gaseous Zr(SH)2, name: bis(sulfanyl)zirconium by ωB97M-V//ωB97X-D3(BJ) (remark: a ground state's spin is unsure) → energy change on structural relaxation of the cation after vertical ionization -0.21 eV, anion relaxation energy (E_relaxed − E_neutral geometry) -0.17 eV
gaseous GaH(AsH3), name: (arsine)hydridogallium by ωB97M-V//ωB97X-D3(BJ) → energy change on structural relaxation of the cation after vertical ionization -0.46 eV, anion relaxation energy (E_relaxed − E_neutral geometry) -0.04 eV
gaseous InCl(NEtMe), name: chloro(ethylmethylamido)indium by ωB97M-V//ωB97X-D3(BJ) (remark: the ion is at best metastable) → cation relaxation energy (E_rearranged − E_neutral geometry) -1.53 eV
gaseous GeHF2, name: difluorogermyl radical by ωB97M-V//ωB97X-D3(BJ) → energy change on structural relaxation of the cation after vertical ionization -1.25 eV, anion relaxation energy (E_relaxed − E_neutral geometry) -0.67 eV
gaseous GeCl3(NMe2), name: trichloro(dimethylamino)germane by ωB97M-V//ωB97X-D3(BJ) → energy change on structural relaxation of the cation after vertical ionization -0.66 eV
gaseous SnF4(NMe3), name: tetrafluoro(trimethylamine)tin by ωB97M-V//ωB97X-D3(BJ) → negative of the cation's reorganisation energy from the neutral geometry (cation fragments into a loose complex) -2.33 eV, anion relaxation energy (E_relaxed − E_neutral geometry) -1.28 eV
gaseous RuCpCl, name: chloro(cyclopentadienyl)ruthenium by ωB97M-V//ωB97X-D3(BJ) → energy change on structural relaxation of the cation after vertical ionization -0.17 eV
gaseous RuCpCl(CO)2, name: dicarbonylchloro(cyclopentadienyl)ruthenium by ωB97M-V//ωB97X-D3(BJ) → energy change on structural relaxation of the cation after vertical ionization -0.35 eV, anion relaxation energy (E_relaxed − E_neutral geometry) -0.86 eV
gaseous BF3(NH3), name: amminetrifluoroboron by ωB97M-V//ωB97X-D3(BJ) → negative of the cation's reorganisation energy from the neutral geometry (cation fragments into a loose complex) -2.40 eV
gaseous FeBr2(CO), name: dibromo(carbonyl)iron by ωB97M-V//ωB97X-D3(BJ) → energy change on structural relaxation of the cation after vertical ionization -0.24 eV, anion relaxation energy (E_relaxed − E_neutral geometry) -0.62 eV
gaseous WCp2H2, name: bis(cyclopentadienyl)dihydridotungsten by ωB97M-V//ωB97X-D3(BJ) → energy change on structural relaxation of the cation after vertical ionization -0.18 eV
gaseous SiH2(NMe2)2, name: bis(dimethylamino)silane by ωB97M-V//ωB97X-D3(BJ) → energy change on structural relaxation of the cation after vertical ionization -0.57 eV
gaseous SnCl2Br, name: bromodichlorotin by ωB97M-V//ωB97X-D3(BJ) → energy change on structural relaxation of the cation after vertical ionization -0.95 eV, anion relaxation energy (E_relaxed − E_neutral geometry) -0.75 eV
gaseous GeCl2(OMe2), name: dichloro(dimethyl ether)germanium by ωB97M-V//ωB97X-D3(BJ) → energy change on structural relaxation of the cation after vertical ionization -0.70 eV
gaseous CuCl(C2Me2), name: (2-butyne)chlorocopper by ωB97M-V//ωB97X-D3(BJ) → energy change on structural relaxation of the cation after vertical ionization -0.05 eV
gaseous Ti(NCO)4, name: tetrakis(isocyanato)titanium by ωB97M-V//ωB97X-D3(BJ) → energy change on structural relaxation of the cation after vertical ionization -0.39 eV, anion relaxation energy (E_relaxed − E_neutral geometry) -0.67 eV